W₂Ir₅Pd [Amm2]
functional: DFT-r2SCAN
unscreened plasma energy of free electrons: 3.79 eV
least unscreened plasma energy over polarisations: 3.59 eV
sunlight absorbed by an opaque piece: 39 %
daylight through a 10 nm film: 11 %
width of hyperbolic range: 0.00 eV
mean interband ε2 from 800 to 2500 nm: 50

ScCu₄Sn [F4̄3m]
functional: DFT-r2SCAN
unscreened plasma energy of free electrons: 4.02 eV
lowest plasmon: 14.08 eV
plasmonic quality −ε1/ε2 at 633 nm: 0.68
sunlight absorbed by an opaque piece: 36 %
daylight through a 10 nm film: 17 %
mean interband ε2 from 800 to 2500 nm: 28

La₂Pt₃AgGe₄ [P4̄m2]
functional: DFT-r2SCAN
unscreened plasma energy of free electrons: 4.64 eV
least unscreened plasma energy over polarisations: 3.42 eV
lowest plasmon: 13.35 eV
plasmonic quality −ε1/ε2 at 633 nm: 0.07
sunlight absorbed by an opaque piece: 44 %
daylight through a 10 nm film: 35 %

Nb3Ru4Cu [I4/mmm]
functional: DFT-r2SCAN
unscreened plasma energy of free electrons: 2.86 eV
lowest plasmon: 14.15 eV
sunlight absorbed by an opaque piece: 39 %
daylight through a 10 nm film: 10 %
width of hyperbolic range: 0.00 eV
mean interband ε2 from 800 to 2500 nm: 39

Ca₃Ga₄Al₄ [Immm]
functional: DFT-r2SCAN
unscreened plasma energy of free electrons: 3.25 eV
least unscreened plasma energy over polarisations: 2.42 eV
lowest plasmon: 13.45 eV
plasmonic quality −ε1/ε2 at 633 nm: 0.11
sunlight absorbed by an opaque piece: 37 %
daylight through a 10 nm film: 14 %

YPtSi [P6̄m2]
functional: DFT-r2SCAN
unscreened plasma energy of free electrons: 5.40 eV
least unscreened plasma energy over polarisations: 4.50 eV
lowest plasmon: 3.00 eV
width of clear window above plasmon: 0.00 eV
plasmonic quality −ε1/ε2 at 633 nm: 0.85
sunlight absorbed by an opaque piece: 41 %

U₂Ga₃Al [P6₃/mmc]
functional: DFT-r2SCAN
unscreened plasma energy of free electrons: 2.36 eV
least unscreened plasma energy over polarisations: 2.27 eV
lowest plasmon: 14.83 eV
sunlight absorbed by an opaque piece: 40 %
daylight through a 10 nm film: 15 %
width of hyperbolic range: 0.00 eV

YNiIr₂Al₄ [R3̄m]
functional: DFT-r2SCAN
unscreened plasma energy of free electrons: 4.55 eV
least unscreened plasma energy over polarisations: 2.94 eV
lowest plasmon: 17.73 eV
plasmonic quality −ε1/ε2 at 633 nm: 0.07
sunlight absorbed by an opaque piece: 41 %
daylight through a 10 nm film: 31 %

Y₃MgPt₁₂ [P4/mmm]
functional: DFT-r2SCAN
unscreened plasma energy of free electrons: 4.30 eV
least unscreened plasma energy over polarisations: 3.36 eV
sunlight absorbed by an opaque piece: 41 %
daylight through a 10 nm film: 13 %
width of hyperbolic range: 0.00 eV
mean interband ε2 from 800 to 2500 nm: 28

BaCaPt₄ [F4̄3m]
functional: DFT-r2SCAN
unscreened plasma energy of free electrons: 4.16 eV
lowest plasmon: 11.27 eV
plasmonic quality −ε1/ε2 at 633 nm: 0.33
sunlight absorbed by an opaque piece: 42 %
daylight through a 10 nm film: 25 %
mean interband ε2 from 800 to 2500 nm: 24

HfZrInC [R3m]
functional: DFT-r2SCAN
unscreened plasma energy of free electrons: 3.83 eV
least unscreened plasma energy over polarisations: 1.44 eV
lowest plasmon: 15.22 eV
sunlight absorbed by an opaque piece: 49 %
daylight through a 10 nm film: 29 %
width of hyperbolic range: 0.08 eV

Ba2PdBi3 [Pmm2]
functional: r²SCAN+rVV10
unscreened plasma energy of free electrons: 2.53 eV
least unscreened plasma energy over polarisations: 2.15 eV
lowest plasmon: 11.31 eV
sunlight absorbed by an opaque piece: 54 %
daylight through a 10 nm film: 33 %
width of hyperbolic range: 0.29 eV